NbCsTeO6 [Ima2] by r²SCAN → shear modulus G 84 GPa, Young's modulus of elasticity 204 GPa
layered perovskite TiLaLiO4 by r²SCAN → shear modulus G 60 GPa, Young's modulus of elasticity 155 GPa